Crystal, Case, Functional, Remark, Result
CH3N(CH3)CH2C adsorbed on Al/Ni-terminated NiAl(110), -, rev-vdW-DF2, this method missed its lab check, "formation energy (gas-phase references: CH4, NH3, H2) 3.73 eV"
Pt(CO) adsorbed at the (011) face of PtSi with Si termination (axis convention b < a < c), -, RPBE//rev-vdW-DF2, the same calculation in rev-vdW-DF2 missed its lab check, "formation energy relative to Pt(s), CH4(g), H2O(g) and H2(g) 1.07 eV"
amorphous indium zinc oxide (In:Zn = 1:3 in atomic ratio) with interstitial oxygen, "at a site where it rests at charge 0 as a peroxide ion, with O bonded to Zn at 1.94 Å, In at 2.17 Å, and O bonded to Zn at 1.98 Å, In at 2.24 Å, In at 2.63 Å, Fermi level at the conduction band minimum, against ½O2", DD-PBE0, "a learned potential made the glass; not checked against measurements, and a related check on crystals missed; one site in one model; includes a lasting rearrangement of the glass", E^f (q = -2) -0.94 eV
atomic N adsorbed on Si/Ti-terminated C54-TiSi2(131) (axes a < b < c), -, r²SCAN+rVV10//rev-vdW-DF2, the same calculation in rev-vdW-DF2 missed its lab check, E_form using NH3 gas and H2 gas as references -0.75 eV
Ru(C2H5)Cp(CO) adsorbed on Ru(10-15), -, r²SCAN+rVV10//rev-vdW-DF2, the same calculation in rev-vdW-DF2 missed its lab check, "formation energy relative to Ru(s), CH4(g), H2O(g) and H2(g) 5.97 eV"
Ir(cyclo[CCHCHCHCH])(C2H4)2 adsorbed on Ir(111), -, rev-vdW-DF2, this method missed its lab check, formation energy referenced to solid Ir and gas-phase CH4 and H2 7.52 eV
F occupying the oxygen site in a-Ga2O3, "at an O site originally bonded to Ga at 1.81 Å, Ga at 1.89 Å, Ga at 1.90 Å, Fermi level at the conduction band minimum, against ½F2 and ½O2", r2SCAN, "a learned potential made the glass; not checked against measurements; one site in one model; the ion has left its site, so it's more like an interstitial near a neutral vacancy", E^f (q = -1) 0.18 eV
"F_i defect in amorphous In-Ga-Zn oxide, cation ratio In:Ga:Zn = 3:1:1", "at a site where it rests at charge -1 as a fluoride ion, with F bonded to Zn at 2.13 Å, In at 2.21 Å, Ga at 2.24 Å, Fermi level at the conduction band minimum, against ½F2", HSE06 (relaxed in HSE06), a learned potential made the glass; not checked against measurements; one site in one model, E^f (q = -1) -2.89 eV
Ti(CH3NCH2)(N(CH3)2)/TiN(100) (N/Ti termination), -, rev-vdW-DF2, this method missed its lab check, "formation energy relative to Ti(s), CH4(g), NH3(g) and H2(g) 2.15 eV"
H interstitial near the amorphous HfO2/amorphous InGaZnO4 interface, "6.8 Å into the amorphous InGaZnO4 from interface 1, bonded to 1 O at charge +1, bonded to 1 O at charge -1, Fermi level at the VBM of amorphous InGaZnO4, against H2 molecules", r2SCAN, one site in one model; not checked against measurements, defect formation energy E_f for q = +1 -2.32 eV
Si-terminated hexagonal MoSi2(10-11) with adsorbed CH3CC, -, optB88-vdW//rev-vdW-DF2, the same calculation in rev-vdW-DF2 missed its lab check, E_form using CH4 gas and H2 gas as references 2.87 eV
O vacancy near the amorphous HfO2/amorphous InGa3Zn2O8 interface, "4.1 Å into the amorphous InGa3Zn2O8 from interface 1, at a site bonded to 1 Ga + 2 In, Fermi level at the VBM of amorphous InGa3Zn2O8, against O2 molecules", r2SCAN, one site in one model; not checked against measurements, defect formation energy E_f for q = +1 1.94 eV; defect formation energy E_f for q = 0 3.79 eV
C vacancy near the interface of SiO2 on 4H-SiC(1-100), "5.6 Å into the 4H-SiC from interface 1, at a site bonded to 4 Si, Fermi level at the VBM of 4H-SiC, against graphite", HISS, one site in one model; not converged with the cell's size; an unsure charge correction; not checked against measurements, defect formation energy E_f for q = -2 10.73 eV; defect formation energy E_f for q = -3 13.55 eV; defect formation energy E_f for q = -4 16.56 eV
substitutional Cl on the O site in amorphous Ga-Zn-O (Ga:Zn = 1:1), "at an O site originally bonded to Ga at 1.92 Å, Ga at 1.96 Å, Zn at 2.00 Å, Zn at 2.21 Å, Fermi level at the conduction band minimum, against ½Cl2 and ½O2", HSE06 (relaxed in HSE06), a learned potential made the glass; not checked against measurements; one site in one model, E^f (q = +1) 1.95 eV
Mo((CH3)3CN)2 adsorbed on Mo(111), -, r²SCAN+rVV10//rev-vdW-DF2, the same calculation in rev-vdW-DF2 missed its lab check, "formation energy relative to Mo(s), CH4(g), NH3(g) and H2(g) 2.38 eV"
"F_i defect in amorphous In-Ga-Zn oxide, cation ratio In:Ga:Zn = 1:2:1", "at a site where it rests at charge -1 as a fluoride ion, with F bonded to Ga at 1.94 Å, Ga at 2.03 Å, Fermi level at the conduction band minimum, against ½F2", r2SCAN, a learned potential made the glass; not checked against measurements; one site in one model, E^f (q = -1) -3.66 eV
Ta(CH3)Cl2 adsorbed on Al-terminated Al3Ta(110), -, optB88-vdW//rev-vdW-DF2, the same calculation in rev-vdW-DF2 missed its lab check, "formation energy relative to Ta(s), CH4(g), HCl(g) and H2(g) -2.25 eV"
cyclic surface species cyclo[C(CH3)CH2CH2CH2CH2] on the mixed aluminum/scandium-terminated Al3Sc(111) face, -, rev-vdW-DF2, this method missed its lab check, E_form using CH4 gas and H2 gas as references 4.27 eV
interstitial H near the interface of SiO2 on Si(110), "2.2 Å into the Si from interface 1, bonded to 2 Si at charge +1, bonded to 1 Si at charge -1, Fermi level at the VBM of Si, against H2 molecules", HISS, one site in one model; not checked against measurements, defect formation energy E_f for q = +1 0.28 eV; defect formation energy E_f for q = 0 1.77 eV; defect formation energy E_f for q = -1 2.70 eV
vacant O site near the junction of Si4O5N2 with the (001) surface of Si, "4.8 Å into the amorphous Si4O5N2 from interface 2, at a site bonded to 2 Si, Fermi level at the VBM of Si, against O2 molecules", r2SCAN, one site in one model; probably a metastable form; not checked against measurements, defect formation energy E_f for q = +1 7.50 eV
AlH(acac) adsorbed on Al/Ir-terminated IrAl(110), acac: acetylacetonate, optB88-vdW//rev-vdW-DF2, the same calculation in rev-vdW-DF2 missed its lab check; a bond is so stretched that an adsorbate may be little more than its pieces, "formation energy relative to Al(s), CH4(g), H2O(g) and H2(g) 0.76 eV"
B2 adsorbed on Si-terminated MnP-type RhSi(011) (axes b < a < c), -, optB88-vdW//rev-vdW-DF2, the same calculation in rev-vdW-DF2 missed its lab check, E_form using BH3 gas and H2 gas as references -0.39 eV
one added water molecule (whole or as two hydroxyls) in amorphous In-Ga oxide (In:Ga = 2:1), "at a site beside a void where it rests at charge 0 as two hydroxyls, with O bonded to Ga at 1.88 Å, Ga at 1.98 Å, and O bonded to In at 2.14 Å, In at 2.20 Å, Fermi level at the conduction band minimum, against water vapour", HSE06, "a learned potential made the glass; not checked against measurements, and a related check on crystals missed; without dispersion; one site in one model", E^f (q = 0) -1.32 eV
CH2CCCHCHC adsorbed on Rh(211), -, r²SCAN+rVV10//rev-vdW-DF2, the same calculation in rev-vdW-DF2 missed its lab check; the slab's lower magnetic state isn't used, E_form using CH4 gas and H2 gas as references 5.86 eV